| Formula | Symmetry | Case | Method | Result |
|---|---|---|---|---|
| Mg3Pd12Ag | P4/mmm, tetragonal | neutral Mg vacancy (V_Mg) (site 1 of 2), 32 atoms per supercell | r²SCAN | density of states N(E) averaged over approximately E_F ± 0.4 eV 0.862 states/eV per atom |
| Ti8Ir2Ga(100) surface | C2/m, monoclinic | thickness t = 11.3 Å | MACE-MPA-0 (machine-learned potential) | specific surface energy 2.2 J m-2 |
| ScZrRuAg | P4mm, tetragonal | - | GGA-PBEsol | density of states N(E) averaged over approximately E_F ± 0.4 eV 0.802 states/eV per atom |
| La2RhGe | Amm2, orthorhombic | neutral Rh vacancy (V_Rh), 24 atoms per supercell | HSE | density of states N(E) averaged over approximately E_F ± 0.4 eV 0.566 states/eV per atom |
| CaAgCu3Ni | Cm, monoclinic | - | r²SCAN | shear sound speed (polycrystalline) 2.513 km/s; Debye temperature from elastic wave velocities 342.4 K |
| Au5Cu4Ga2 | C2/m | (100) surface, 8.6 Å film | LDA | work function 4.7 eV |
| Fe2GeO5(001) surface | Cmcm, orthorhombic | thickness t = 14.2 Å | r²SCAN | net spin moment 1.1 μ_B/atom |
| AuCu2 | I4/mmm | (110) surface, 10.8 Å film | HISS+SOC | work function 4.9 eV |